First-principles data

zinc-blende gallium phosphide [F-43m], Te substituting for P neighboring a vacant P site (TeP–VP), in its lowest form at each charge
functional: DFT-HSE06
remark: not checked against measurements
trace of the relaxation volume tensor for q = +2, E_F at the VBM: 12.2 Å^3
V_rel (q = +2, E_F = CBM): 5.8 Å^3
biaxial strain coefficient of the defect formation energy ((001) plane, tensile positive), lowest value over all orientations, charge state +2, Fermi energy at the valence-band edge: -101 meV/%
(dE_f/dε_∥)_max over orientations, (001) biaxial strain, tension positive, q = +2, E_F = E_VBM: -27 meV/%
lowest slope of formation energy vs. tensile strain among defect orientations, uniaxial stress along [110], charge +2, Fermi level at the valence band maximum: -64 meV/%
upper limit over orientations of the formation energy vs. tensile strain slope, uniaxial stress along [110], charge +2, Fermi energy at the valence band edge: 37 meV/%

amorphous oxide of In and Ga in the atomic ratio 1:5, O atom (bonded to 1 In and 2 Ga; to 2 In and 2 Ga without the defect; 3.80 Å from the defect) at an O vacancy (charge +2; the missing O was bonded to 1 In and 2 Ga; nearest metals Ga at 2.1 Å, Ga at 2.4 Å, In at 2.5 Å, Ga at 3.6 Å and Ga at 3.6 Å)
functional: LAK on r²SCAN geometries
remark: such values missed their lab check; a learned potential made the glass; includes a lasting rearrangement of the glass; the sign means little, as η is near 1
¹⁷O quadrupolar coupling constant C_Q: -3.58 MHz

(10-10) surface of AlN with one OH group bound to each outermost aluminum atom and one hydrogen atom to each outermost nitrogen atom, Cl atom (bonded to Ti; one of 4 alike) of intact adsorbed TiCl4, coverage 1.08 per nm²
functional: r²SCAN ΔSCF on r²SCAN+rVV10 geometries
remark: its lab check passed, but had no case like this; the surface is metastable, as it has a lower form
BE(Cl 2p3/2) relative to E_vac of the surface prior to adsorption (single-line experimental calibration): 203.01 eV

W at the Σ9 (221)[1-10] symmetric tilt boundary in body-centred cubic Mo, substituting for Mo, 1.12 solute atoms per nm²
functional: LAK + Landauer transport
remark: the same calculation in r2SCAN missed its lab check on pure metals' clean boundaries; the solute hardly binds there; the solute's site lies off the boundary plane; may not be converged
solute contribution to the specific grain boundary resistance: 0.004 fΩ m²
resistance-area product: 0.948 fΩ m²
average probability of electron reflection: 52.2 %
ballistic Landauer conductance per unit area: 0.5504 ×10¹⁵ S/m²